DFT results

formula, symmetry, case, method, remark, isotropic hyperfine constant a(²⁹Si) [MHz], ²⁹Si dipolar hyperfine coupling T (A∥ = a_iso + 2T) [MHz]
diamond cubic silicon, "Fd-3m, #227", "Hf(i), charge +1, spin 3/2, about Td symmetry, nucleus: Si with 4 Si at 2.35 to 2.36 Å, 5.96 Å from the atom with the most spin, mean of 12 alike", DD-PBE0 on HSE06 geometries, the isotropic part lacks core polarization, -4.36, -0.27
4H-silicon carbide, "P63mc, #186", "H(i)-Ge(Si) complex, 4H polytype, charge 0, spin 1/2, on the quasi-cubic site of Si, about Cs symmetry, nucleus: Si with 4 C at 1.88 to 1.89 Å, 3.95 Å from the atom with the most spin", DD-PBE0 on HSE06 geometries, this charge is never the stable one; the isotropic part lacks core polarization, -25.3, -3.76